DFT results

We ran PET-MAD-S 1.6 (machine-learned potential) on AgZrZn<sub>2</sub> (P4/mmm) and found that its bulk modulus is 102 GPa.
We ran PBEsol on α-cadmium(II) sulfate and found that its bulk modulus is 61 GPa.
When Sn<sub>2</sub>Ge<sub>3</sub>C (P3m1) is calculated with PBEsol, the bulk modulus is 69 GPa.
When Ba<sub>2</sub>Sr<sub>4</sub>ZrO<sub>8</sub> (I4/mmm) is calculated with PBEsol, the bulk modulus is 88 GPa.
We ran SevenNet-0 (machine-learned potential) on Ba2InPO6 (Fm-3m) and found that its bulk modulus is 135 GPa.
When CaMgIn2 (Fm-3m) is calculated with optPBE-vdW, the bulk modulus is 36 GPa.
When CsHI<sub>2</sub> (C2/c) is calculated with rVV10, the bulk modulus is 9 GPa.
When Be<sub>2</sub>SnGeBi<sub>2</sub>As<sub>2</sub> (C2) is calculated with PET-OMAD-S (machine-learned potential), the bulk modulus is 54 GPa.
We ran HSE06 on Ti<sub>3</sub>Ir<sub>2</sub>CoAl<sub>3</sub> (P-62m) and found that its bulk modulus is 184 GPa.
We ran PBEsol on Ti<sub>4</sub>AlC<sub>2</sub>S (P-6m2) and found that its bulk modulus is 163 GPa.
We ran r2SCAN on Al<sub>5</sub>P<sub>3</sub>As<sub>2</sub> (I-4m2) and found that its bulk modulus is 85 GPa.
We ran PET-OMAD-S (machine-learned potential) on Zr<sub>6</sub>AlSn (P4/mmm) and found that its bulk modulus is 95 GPa.